DFT results

ωB97X-D3(BJ) run on gaseous GeFCl3, name: trichlorofluorogermane finished: d(Ge–F) = 1.713 Å, Ge–Cl interatomic distance (central atom to ligand) = 2.100 Å, angle Cl-Ge-Cl = 111 deg, angle Cl-Ge-F = 108 deg
ωB97X-D3(BJ) run on gaseous GeF2(NH2)2, name: diaminodifluorogermane finished: Ge–F interatomic distance (central atom to ligand) = 1.731 Å, Ge–N interatomic distance (central atom to ligand) = 1.794 Å, angle F-Ge-F = 103 deg, narrowest F–Ge–N angle = 105 deg, largest angle subtended at Ge by F and N = 116 deg, angle N-Ge-N = 112 deg